DFT results

Y2TaNbO8 [P1] was studied in r²SCAN (remark: doubtful: it includes the strain energy of another functional's geometry), where its mixing energy relative to YNbO4 and YTaO4 in the P21 structure equals 0.250 meV/atom. Within GGA-PBEsol, Hf3C2N [I4/mmm] is found to have a formation energy from the elements of -1.4 eV atom⁻¹. The (001) surface of CoF2 [P42/mnm] (4.8 Å film) was studied in PBE+U, where its maximum spin magnetic moment on a single atom equals 2.773 Bohr magnetons. A (010) slab of Fe3Ni2 [Fmmm] (7.5 Å thin film) was studied in GGA-PBEsol, where its magnetization M equals 1.8 μ_B/atom. Within PW91, a (110) slab of HfCu [Pm-3m] (11.3 Å thin film) is found to have a DOS near EF (about ±0.2 eV) of 1.408 states/eV per atom. Within r2SCAN+D3(BJ)-ATM+SOC, neutral fluorine at an interstitial site (F_i) in hexagonal WSi2 (27-atom supercell, W-rich conditions) is found to have an energy of formation of 2.9 eV. A (11-20) slab of ZrCrCN [P3m1] (7.6 Å thin film) was studied in GGA-PBEsol, where its calculated E_gap equals 0.0 eV. Within optB88-vdW, F substituting for C in HfZr3CN3 [P3m1] (1 in 4) (remark: doubtful: it includes the strain energy of another functional's geometry) is found to have a substitution energy of -2.7 eV. A (001) slab of KNaTe [Pnma] (14.1 Å thin film) was studied in GGA-PBE, where its EA equals 1.7 eV. Within MACE-MPA-0+D3(BJ) (machine-learned potential), ordered Na0.25Li0.75C [Pmm2] is found to have a mixing energy relative to LiC and NaC in the Immm structure of 45.66 meV/atom. A neutral missing sodium atom (v_Na) in layered rock-salt NaInO2 (+2.4% biaxial strain in the (0001) plane of the ordered structure, 28-atom supercell) was studied in PBE+D4, where its net spin magnetization integrated over the cell equals 1 Bohr magnetons and its maximum spin magnetic moment on a single atom equals 0.143 Bohr magnetons. Within GGA-PBEsol, a neutral missing nitrogen atom (v_N) in InBNSb [R3m] (supercell size: 28 atoms) is found to have an average outward displacement of the defect's nearest neighbors of -0.729 Å and a maximum host-atom displacement Δr_max of 0.729 Å. HfZrTi6Si8 [Cmmm] was studied in GGA-PBEsol, where its atomic volume equals 15 Å³ per atom. Within GGA-PBE, K3NaSe2 [P-4m2] is found to have a me* of 0.31 mₑ. MgY2 [R32] was studied in GGA-PBEsol, where its atomic volume equals 28 Å³ per atom. NaBiSeS [I41md] was studied in DFT-LDA (remark: doubtful: the k-points may have missed a band edge, or a crossing of bands), where its orientationally averaged effective hole mass (harmonic average) equals 0.145 mₑ.